Calculated properties

Within r²SCAN with HSE06 band edges, an arsenic-on-gallium antisite (As_Ga) in As3 Ga5 S3 (space group Pmm2, orthorhombic) (1a position with (x, y, z) = (0, 0, 0)) (remark: further charges may be stable) is found to have a transition level above valence band (+2/+1) of 0.38 eV, a transition level below conduction band (+2/+1) of 1.33 eV, a transition level above valence band (+1/0) of 0.87 eV and a transition level below conduction band (+1/0) of 0.84 eV.

Silicon on the vanadium site (Si_V) in gallium vanadate (space group C2/m, monoclinic) was studied in r²SCAN with HSE06 band edges, where its zero phonon line (electron capture at charge 0) equals 2.36 eV, its relaxation energy (electron capture at charge 0) equals 0.96 eV, its mean phonon energy (electron capture at charge 0) equals 65 meV, its lower bound on the Huang Rhys factor (electron capture at charge 0) equals 14.7, its classical barrier to nonradiative capture (electron capture at charge 0) equals 0.52 eV and its emission peak if radiative (electron capture at charge 0) equals 1.41 eV.

Within r²SCAN+rVV10 with HSE06 band edges, aluminum on the magnesium site (Al_Mg) in wurtzite magnesium telluride is found to have a unpaired electrons (charge +1) of 0.00, a unpaired electrons (charge 0) of 1 and a unpaired electrons (charge -1) of 0.00.

N on S's site in ScInS3 (space group Cmc21) (site 4a at 0 0.39 0.68) was studied in r²SCAN+rVV10 with HSE06 band edges (remark: further charges may be stable), where its unpaired electrons (charge 0) equals 1 and its unpaired electrons (charge -1) equals 0.00.

The (210) surface of rock-salt BaSe (space group Fm-3m) (ending in half a plane of BaSe over BaSe) was studied in r²SCAN+rVV10, where its outer atoms move out from slab middle (Ba) equals -0.10 Å and its outer atoms move out from slab middle (Se) equals -0.05 Å.

A self-trapped hole polaron in Cs1 Se3 Te1 (space group P21/c, monoclinic) was studied in r²SCAN+rVV10 (remark: no self-trapped carrier was found), where its trapping energy equals 0.00 eV.

A disordered solid solution of HfSe1.852O0.148 (space group P-3m1, trigonal) was studied in r²SCAN+rVV10 (remark: The cell didn't keep the structure that is given, since its atoms moved up to 0.9 Å from their sites, so its values are those of a distorted form), where its formation energy equals -1.68 eV/atom.

cobalt dioxide (space group C2/m, monoclinic) was studied in r²SCAN+U+rVV10, where its exfoliation energy equals 22.7 meV/Å², its exfoliation energy equals 51 meV/atom, its layer ionisation energy equals 8.69 eV and its layer electron affinity equals 7.14 eV.

F on S's site in Ge4SeS3 (space group P-1) (site 2i at 0.3 0.81 0.85, in the growth that favours it most) was studied in r²SCAN+rVV10 with HSE06 band edges, where its formation energy with Fermi level at valence band top (charge +1) equals 0.50 eV, its formation energy with Fermi level at valence band top (charge 0) equals 1.53 eV and its formation energy with Fermi level at valence band top (charge -1) equals 2.29 eV.

The (11-20) surface of CaP (space group P-62m) (ending in Ca over 2 Ca and 6 P, from the bulk band edges) was studied in r²SCAN (remark: The ionisation energy lies outside the usual range, so it may be wrong), where its electron affinity equals 1.12 eV.

Pr on Cu's site in Cu6Zn3As4S12 (space group R3) (site 9b at 0.05 0.17 0.68) was studied in r²SCAN with HSE06 band edges (remark: further charges may be stable; 4f levels left out), where its transition level above valence band (+2/0) equals 0.31 eV and its transition level below conduction band (+2/0) equals 1.32 eV.

Within r²SCAN, the (11-20) surface of NaN3 (space group R-3m) (ending in NaN3 over NaN3) is found to have a tensile surface stress averaged over directions of -0.2 N/m.